Computed values

Compound  Space group  Case  Functional  Remark  Result
Au<sub>2</sub>AlGaS<sub>4</sub>  I222, orthorhombic  -  evGW@r²SCAN  -  calculated band gap 2.05 eV
Mg<sub>3</sub>CdZn<sub>2</sub>Te<sub>6</sub>  Cm, monoclinic  -  r2SCAN meta-GGA  -  electron effective mass 0.17 electron masses
WMoCo<sub>8</sub>Al<sub>2</sub>  P3m1, trigonal  -  DFT-LDA  doubtful: it includes the strain energy of another functional's geometry  formation energy -0.17 eV per atom
InBi  P4/nmm, tetragonal  biaxially strained by +1.6% in the (110) plane  DFT-LDA  doubtful: the k-mesh, or the interpolation on it, may be too coarse  density of states within about 0.2 eV of the Fermi level 0.247 states/eV per atom; mean Fermi velocity 6.504 10⁵ m/s
BaMgZn<sub>5</sub>P<sub>2</sub>  P4/mmm, tetragonal  -  r2SCAN meta-GGA  doubtful  density of states within about 0.2 eV of the Fermi level 0.310 states/eV per atom
SnMgSe2  Pmmn  -  HSE06+BSE  -  median energy of the optical transitions 2.450 eV
SbGaO<sub>3</sub>  R3m, rhombohedral  -  DFT (PBEsol)  -  formation energy -1.60 eV per atom
ScIn2AlN4  P4/mmm  -  DFT (PBEsol)  -  volume 11.4 Å³ per atom
NbMoTe4  Amm2  -1.6% uniaxial strain along [100]  rev-vdW-DF2  -  volume 25.8 Å³ per atom
K2CuAgHf2Se6  Amm2  on the lattice of K2CuAgHf2S6  r2SCAN meta-GGA  -  onset of strong absorption (10 per μm) 2.158 eV; reflectance at 589 nm 31.43 %; refractive index at 589 nm 3.491; extinction coefficient at 589 nm 0.441; refractive index at 193 nm 2.183; extinction coefficient at 193 nm 1.814
In<sub>3</sub>Sb<sub>2</sub>As  I4/mmm, tetragonal  -  DFT-LDA  -  density of states within about 0.2 eV of the Fermi level 0.581 states/eV per atom
RuRh<sub>2</sub>Al<sub>3</sub>  P-3m1, trigonal  same cell size and shape as RuNi<sub>2</sub>Al<sub>3</sub>  r2SCAN meta-GGA  -  density of states within about 0.2 eV of the Fermi level 0.169 states/eV per atom
SnPt<sub>4</sub>S<sub>3</sub>Se<sub>7</sub>  P3m1, trigonal  -  optB88-vdW  doubtful: it includes the strain energy of another functional's geometry  formation energy -0.37 eV per atom
Zr<sub>4</sub>MoGa  P4/mcc, tetragonal  -  HSE06 hybrid DFT  without LO-TO splitting  highest zone-center phonon 230 cm⁻¹
NbVRu3Si2  R3m  -  DFT (PBEsol)  -  volume 14.3 Å³ per atom
RbSbV2O6  I-42m  at 3 GPa  SevenNet-0 (machine-learned potential)  -  volume 11.7 Å³ per atom